Simulation summary

[rev-vdW-DF2] HfTi2Se6 (P-31c): V/N = 23 Å^3/atom
[r2SCAN meta-GGA] Ti2TaCo3(001) surface (Imma, no. 74), 17.6 Å thin film: density of states N(E) averaged over approximately EF ± 0.2 eV = 0.831 states/eV per atom
[HSE06 hybrid DFT] Ba2CuO3 (Immm, no. 71), Pt_Cu defect, 1/5 substitution (remark: doubtful: it includes the strain energy of another functional's geometry): energy of substitution = -0.9 eV
[rev-vdW-DF2] Mg7YZn5 (Cm, no. 8): density of states N(E) averaged over approximately EF ± 0.4 eV = 0.312 states/eV per atom